{"formula": "rhombohedral La2Fe7", "sg": "R-3m, no. 166", "xc": "r²SCAN + SOC", "MAE per unit volume [MJ/m³]": -2.12, "magnetocrystalline energy [meV per magnetic atom]": -0.28}
{"formula": "VGa", "sg": "P21/m", "xc": "r²SCAN + SOC", "MAE per unit volume [MJ/m³]": 0.049, "magnetocrystalline energy [meV per magnetic atom]": 0.0088}
{"formula": "rhombohedral Co2S3", "sg": "R-3, no. 148", "xc": "r²SCAN + SOC", "MAE per unit volume [MJ/m³]": 0.12, "magnetocrystalline energy [meV per magnetic atom]": 0.12}
{"formula": "tetragonal TiNiRhSn", "sg": "I-4m2, no. 119", "xc": "r²SCAN + SOC", "MAE per unit volume [MJ/m³]": 0.26, "magnetocrystalline energy [meV per magnetic atom]": 0.098, "anisotropy field Ba [T]": 3.3, "dimensionless magnetic hardness (κ)": 2.86, "theoretical maximum energy product [kJ/m³]": 8}
{"formula": "trigonal SrMg2CrH8", "sg": "P-3m1, no. 164", "xc": "r²SCAN + SOC", "MAE per unit volume [MJ/m³]": 0.056, "magnetocrystalline energy [meV per magnetic atom]": 0.043}
{"formula": "BaV2F6", "sg": "P-31m", "xc": "r²SCAN + SOC", "MAE per unit volume [MJ/m³]": 0.074, "magnetocrystalline energy [meV per magnetic atom]": 0.034}
{"formula": "tetragonal Ni9In2Sb", "sg": "P4/mmm, no. 123", "xc": "r²SCAN + SOC", "MAE per unit volume [MJ/m³]": 0.13, "magnetocrystalline energy [meV per magnetic atom]": 0.015}
{"formula": "tetragonal V4MoFe", "sg": "P4/mmm, no. 123", "xc": "r²SCAN + SOC", "MAE per unit volume [MJ/m³]": -0.053, "magnetocrystalline energy [meV per magnetic atom]": -0.0088}